wurtzite BeTe [#186] (+0.75% biaxial strain in the (0001) plane) was studied in DFT (PBE), where its relative change in the (0001) interplanar spacing equals -0.231 %. cobalt chromium iron oxide (Co2CrFe3O8) [#166] (-0.75% biaxial strain in the (0001) plane) was studied in DFT (PBE), where its relative change in the (0001) interplanar spacing equals 0.619 %.